Simulation summary

| Crystal | Symmetry | System | Functional | Result |
|---|---|---|---|---|
| Nb2ZrSeTe5 | P3m1 | -1.2% biaxial strain in the (0001) plane | r2SCAN+D3(BJ) | unit-cell parameter a 3.687 Å; lattice parameter c 20.29 Å; crystallographic density D_x 6.911 g cm⁻³; average nearest-neighbour interatomic distance 2.780 Å; shortest Nb–neighbor distance in the first coordination shell 2.621 Å; d_max from Nb to its first coordination shell 2.815 Å |
| Ba₂SnTe₃ (barium tin telluride) | C2/c | P = 4.5 GPa | HSE06 | unit-cell parameter a 14.81 Å; unit-cell edge length b 6.649 Å; lattice parameter c 9.283 Å; crystallographic density D_x 5.937 g cm⁻³; average nearest-neighbour interatomic distance 3.166 Å; shortest Sn–neighbor distance in the first coordination shell 2.992 Å |